First-principles data

With PBEsol, we obtain for LaLuO3 (Pnma) (+1% uniaxial strain along [100]) a strain energy of 0.868 meV atom⁻¹ and a σ (uniaxial, tension positive) of 1.944 GPa.
Calculations on Ag2SnTe3 (Imm2) with PBEsol yield a DOS within ~0.2 eV of E_F of 0.156 states/eV per atom, a shear modulus (VRH average) of 12.96 GPa, a VRH-averaged elastic modulus E of 35.51 GPa, a ν (Hill average) of 0.370, a longitudinal sound velocity v_l (polycrystalline) of 3.201 km s⁻¹ and a polycrystalline shear wave velocity of 1.454 km s⁻¹.